Simulation summary

At the GGA-PBEsol level, Ti2ZrHfN4 (Pmmm) shows a K_0 of 280 GPa. At the MACE-MPA-0 (machine-learned potential) level, TaLaAs2 (R-3m) shows a K_0 of 93 GPa. At the SevenNet-l3i5 (machine-learned potential) level, Sn2ZnCdSb4 (I-4) shows a K_0 of 38 GPa. According to GGA-PBEsol, Ir2CuAl (Fm-3m) has a K_0 of 255 GPa. At the SevenNet-0 (machine-learned potential) level, In3AuCu2Ni3Pd3 (P-1) (remark: doubtful: it relaxed to a cell whose proportions differ from the given one's by over 8%) shows a K_0 of 140 GPa. At the MACE-MPA-0 (machine-learned potential) level, InZrSeS (R3m) shows a K_0 of 26 GPa. At the MEAM (force field) level, Al9Ni2Ti (P-1) shows a K_0 of 113 GPa. According to HSE06+D3(BJ), Sc3HF2Br3I3 (Cm) has a K_0 of 37 GPa. According to PET-OMat-S (machine-learned potential), SnInZnBa (R3m) has a K_0 of 31 GPa. According to GGA-PBEsol, GaRbGeBrCl5 (P1) has a K_0 of 15 GPa. At the SevenNet-0 (machine-learned potential) level, YNi2Zn (P63/mmc) shows a K_0 of 100 GPa. According to PET-MAD-S 1.6 (machine-learned potential), Hf2ScCu3Al6 (C2/m) has a K_0 of 104 GPa.